Task: estimate the r²SCAN+rVV10 result for Rb2EuMgBi2 (space group P-4m2).
Answer: volume 40 Å³ per atom

Task: estimate the r²SCAN result for orthorhombic TaMnNi (space group Imma, no. 74).
Answer: volume 13 Å³ per atom

Q: What does r²SCAN give for monoclinic Ca3AgGe3 (space group C2/m, no. 12)?
A: The states at the Fermi level is 0.21 per eV per atom.

Q: What does r²SCAN+rVV10 give for CsH2I (space group Pmmn)?
A: The electron mass (along c) is 0.63 m_e, the electron mass (along a) is 1.4 m_e and the electron mass (along b) is 1.6 m_e.

Task: estimate the r²SCAN result for cubic TaMn4Zn (space group F-43m, no. 216).
Answer: unscreened plasma energy of free electrons 2.46 eV, lowest plasmon 16.64 eV, plasmonic quality −ε1/ε2 at 633 nm 0.19, sunlight absorbed by an opaque piece 37 %, daylight through a 10 nm film 16 % and mean interband ε2 from 800 to 2500 nm 55

Q: What does r²SCAN give for tetragonal Mg4NiPt5 (space group P4/mmm, no. 123)?
A: The plasma frequency is 5.96 eV, the rms Fermi velocity is 6.77 ×10⁵ m/s, the resistivity times mean free path is 12.1 ×10⁻¹⁶ Ω m², the lowest plasma frequency is 5.30 eV, the highest plasma frequency is 6.26 eV and the resistivity times mean free path along best axis is 10.5 ×10⁻¹⁶ Ω m².

Task: estimate the r²SCAN+rVV10 result for triclinic C14H10F3NO (space group P-1, no. 2).
Answer: volume 9 Å³ per atom

Task: estimate the r²SCAN result for BaAg5Sn2 (space group Immm).
Answer: mean Bader basin volume (Ba) 28.1 Å³, mean Bader basin volume (Ag) 22.4 Å³ and mean Bader basin volume (Sn) 25.6 Å³

Task: estimate the r²SCAN shifted to the HSE06 gap result for monoclinic Ca3Pa2MgP6 (space group C2/m, no. 12).
Answer: theoretical onset above band gap 0.20 eV, onset of direct absorption at 10 per μm 1.86 eV, direct absorption at 589 nm 38 per μm and efficiency of an ideal solar cell 0.5 μm thick by direct absorption 25.6 %

Task: estimate the r²SCAN result for Fe19GaN5 (space group P4/m).
Answer: plasma frequency 2.63 eV, rms Fermi velocity 2.37 ×10⁵ m/s, resistivity times mean free path 20.9 ×10⁻¹⁶ Ω m², lowest plasma frequency 2.44 eV, highest plasma frequency 2.96 eV and resistivity times mean free path along best axis 15.0 ×10⁻¹⁶ Ω m²

Q: What does r²SCAN+U give for triclinic ZnNi2O4 (space group P1, no. 1)?
A: The hole mass (at 15° from a) is 1.8 m_e, the hole mass (at 15° from the normal to the ac plane) is 3.7 m_e and the hole mass (at 4° from c) is 19 m_e.

Q: What does r²SCAN give for trigonal Mg6Rh2Ag (space group P-3m1, no. 164)?
A: The volume is 17 Å³ per atom.

Task: estimate the r²SCAN+rVV10 result for hexagonal ordered VSe1.5S0.5 (space group P-6m2, no. 187).
Answer: mean Bader charge (V) 1.40 e, mean Bader charge (Se) -0.67 e and mean Bader charge (S) -0.79 e

Task: estimate the r²SCAN result for orthorhombic Sc3BSe6 (space group Cmc21, no. 36).
Answer: hole mass (along a) 0.27 m_e, hole mass (along c) 0.98 m_e and hole mass (along b) 3.7 m_e

Task: estimate the r²SCAN result for BaSi2-type strontium digermanide.
Answer: mean Bader basin volume (Sr) 20.6 Å³ and mean Bader basin volume (Ge) 30.4 Å³

Q: What does r²SCAN+U give for monoclinic Cu2NiO4 (space group C2/m, no. 12) (remark: elastically unstable)?
A: The elastic constant (C46) is -14.5 GPa.